Calculated properties

Task: estimate the DFT-PBEsol result for the (100) face of Al2 Ni3 in No. 43 (film 8.4 angstroms in thickness).
Answer: density of states within about 0.2 eV of the Fermi level 0.682 states/eV per atom

Task: estimate the optB88-vdW result for the (110) face of Ge1 Ir1 Y1 in No. 62 (film 7.2 angstroms in thickness).
Answer: density of states within about 0.2 eV of the Fermi level 0.601 states/eV per atom